Simulation summary

gas-phase complex formed between ZrF₄ and (CH₃)₂NNH₂ before protolysis releases HF and leaves Zr(CH₃N(CH₃)NH)F₃, spin multiplicity 1 by ωB97X-D3(BJ) → entropy minus the summed entropies of the isolated reactants, all at 1 bar and 298 K -168.7 J/(mol K), Hirshfeld charge of the first reactant fragment -0.41 e
reactant complex of the gas-phase ligand exchange Cu(hfac)(cod) + BH3 → CuH(cod) + BH2OC(CF3)(CHC(CF3)(O)), singlet; cod: 1,5-cyclooctadiene, hfac: hexafluoroacetylacetonate by ωB97X-D3(BJ) → entropy minus the summed entropies of the isolated reactants, all at 1 bar and 298 K -152.3 J/(mol K), Hirshfeld charge of the first reactant fragment 0.38 e
gas-phase adduct of NiCl₂ with H₂S preceding oxidative addition to form NiH(SH)Cl₂, on the triplet surface by ωB97X-D3(BJ) → entropy minus the summed entropies of the isolated reactants, all at 1 bar and 298 K -114.5 J/(mol K), Hirshfeld charge of the first reactant fragment -0.30 e, total spin population on the atoms of the first reactant 1.90
the reactant complex of the gas-phase protolysis TaHCp2Cl2 + HCl → TaCp2Cl3 + H2, singlet by ωB97X-D3(BJ) → entropy minus the summed entropies of the isolated reactants, all at 1 bar and 298 K -134.4 J/(mol K), Hirshfeld charge of the first reactant fragment 0.10 e
reactant complex of the gas-phase abstraction Rh(EtCp)(CO)2 + H → Rh(cyclo[C(CH2CH2)CHCHCHCH])(CO)2 + H2, total electron spin 1/2 by ωB97X-D3(BJ) → entropy minus the summed entropies of the isolated reactants, all at 1 bar and 298 K -86.4 J/(mol K), Rh–H distance for the extra bond between the two reactants 1.56 Å, MBO(Rh–H) for the additional bond between reactants 1 and 2 0.85, Hirshfeld charge of the first reactant fragment 0.08 e, total spin population on the atoms of the first reactant 1.00
reactant complex of the gas-phase protolysis WHCp2F + HF → WCp2F2 + H2, spin multiplicity 1 by ωB97X-D3(BJ) → entropy minus the summed entropies of the isolated reactants, all at 1 bar and 298 K -123.0 J/(mol K), F–H distance for the extra bond between the two reactants 1.49 Å, MBO(F–H) for the additional bond between reactants 1 and 2 0.16, Hirshfeld charge of the first reactant fragment 0.17 e
product complex of the gas-phase abstraction WH2Cp2 + O → WHCp2 + OH, on the triplet surface by ωB97X-D3(BJ) → entropy minus the summed entropies of the isolated reactants, all at 1 bar and 298 K -90.1 J/(mol K), W–O distance for the extra bond between the two reactants 1.97 Å, MBO(W–O) for the additional bond between reactants 1 and 2 1.12, Hirshfeld charge of the first reactant fragment 0.37 e, total spin population on the atoms of the first reactant 1.88
reactant complex of the gas-phase reaction MoH2Cp2 + SiH(OSiH3)3 → MoH(Si(OSiH3)3)Cp2 + H2, singlet; second reactant: a molecular model of a hydride; surface modeled: silica by ωB97X-D3(BJ) → entropy minus the summed entropies of the isolated reactants, all at 1 bar and 298 K -170.5 J/(mol K), Hirshfeld charge of the first reactant fragment 0.08 e
gas-phase adduct of NbCl₂F₃ with HCl preceding protonolysis to NbCl₃F₂ and HF, spin multiplicity 1 by ωB97X-D3(BJ) → entropy minus the summed entropies of the isolated reactants, all at 1 bar and 298 K -124.1 J/(mol K), Hirshfeld charge of the first reactant fragment -0.18 e
the product complex of the gas-phase ligand exchange WO2Cl2 + SiH(CH3)3 → WH(O)2Cl + SiCl(CH3)3, singlet by ωB97X-D3(BJ) → entropy minus the summed entropies of the isolated reactants, all at 1 bar and 298 K -151.9 J/(mol K), Hirshfeld charge of the first reactant fragment -0.17 e
product complex of the gas-phase ligand exchange Ni(Me-amd)2 + AlH3 → NiH(Me-amd) + AlH2(Me-amd), singlet; Me-amd: N,N'-dimethylacetamidinate by ωB97X-D3(BJ) (remark: spin-contaminated) → entropy minus the summed entropies of the isolated reactants, all at 1 bar and 298 K -185.0 J/(mol K), N–Al distance for the extra bond between the two reactants 1.94 Å, MBO(N–Al) for the additional bond between reactants 1 and 2 0.64, Hirshfeld charge of the first reactant fragment 0.16 e
post-reactive complex in the gas-phase reaction of TiHBr₃ with H₂ to give TiH₂Br₂ and HBr, spin multiplicity 1 by ωB97X-D3(BJ) → entropy minus the summed entropies of the isolated reactants, all at 1 bar and 298 K -85.5 J/(mol K), Hirshfeld charge of the first reactant fragment -0.04 e